Crystal	Symmetry	measured	Method	Calculated band gap [eV]
CrSb3S8	R-3m, rhombohedral	-	HSE06 hybrid DFT	0.00
Na2TlPuBr8	P2/m, monoclinic	-	HSE06 hybrid DFT	1.69
Hf3SiC2	P63/mmc, hexagonal	-	r2SCAN meta-GGA	0.00
Na2AgPaCl8	P2/m	-	HSE06 hybrid DFT	2.07
BiCrS2	P21/m, monoclinic	-	HSE06 hybrid DFT	0.00
SiO2	C2221	SiO2 (amorphous, fused silica): band gap 9.0 eV (298 K)	HSE06 hybrid DFT	7.49
C16H15NO3S2	P-1	-	r²SCAN+rVV10	2.65
tin monosulfide (SnS)	P3m1, trigonal	SnS (Pnma): band gap 1.1 eV	r²SCAN+rVV10	0.35